First-principles data

We ran DFT-PBEsol on GeSi3 (P-6m2) (+1.5% biaxial strain in the (11-20) plane) and found that its lowest optical phonon frequency at Γ (imaginary shown as negative) is 66.43 1/cm. We ran DFT-PBEsol on HfBaC2 (#160) and found that its D_calc is 6.673 g/cm^3, its nearest-neighbor distance averaged over all atoms is 2.209 Å, its a-axis length is 3.890 Å, its c lattice constant is 19.36 Å and its average first-shell bond length around the C site is 2.197 Å. When RuTiSr2O6 (#87) (same cell size and shape as Sr2HfRuO6) is calculated with DFT (r2SCAN), the near-Fermi-level density of states (DOS, window half-width ≈ 0.2 eV) is 0.238 states/eV per atom, the spin polarization ratio near the Fermi energy is -100 % and the largest on-site spin moment is 1.460 Bohr magnetons. Experimentally, unstrained ZnO (P63mc) has a = 3.249 Å and a density of 5.61 g/cm³ (bulk). We ran DFT-PBE on ZnO (+1.5% equibiaxial strain in (0001)) and found that its a-axis length is 3.336 Å, its c lattice constant is 5.231 Å, its D_calc is 5.361 g/cm^3, its nearest-neighbor distance averaged over all atoms is 2.016 Å, its minimum first-shell distance around Zn is 2.016 Å and its maximum first-shell bond length around zinc is 2.020 Å. In experiments on unstrained ZrPbO3 (Pbam), the density is 8.3 g/cm³. We ran DFT-PBEsol on ZrPbO3 (#62) (uniaxial [010] strain of +1%) and found that its a-axis length is 5.818 Å, its cell parameter along the b axis is 8.307 Å, its c lattice constant is 5.787 Å, its D_calc is 8.228 g/cm^3, its nearest-neighbor distance averaged over all atoms is 2.186 Å and its minimum first-shell distance around Zr is 2.097 Å. When VTaO5 (#31) (-3% equibiaxial strain in (100)) is calculated with DFT-PBE, the strain energy per atom is 18.95 meV atom⁻¹ and the mean in-plane stress (negative in compression) is -8.182 GPa. We ran MACE-MPA-0+D3(BJ) (machine-learned potential) on SeI2 (#136) and found that its Hill-averaged shear modulus G_H is 4.64 GPa, its Hill-averaged Young's modulus is 12.39 GPa, its elastic stiffness c11 is 16.71 GPa, its elastic stiffness c12 is 13.07 GPa, its elastic stiffness c13 is 3.23 GPa and its elastic stiffness c33 is 44.47 GPa. We ran DFT (r2SCAN) on HfZrNb2O8 (Pmm2) (remark: doubtful) and found that its near-Fermi-level density of states (DOS, window half-width ≈ 0.4 eV) is 0.510 states/eV per atom.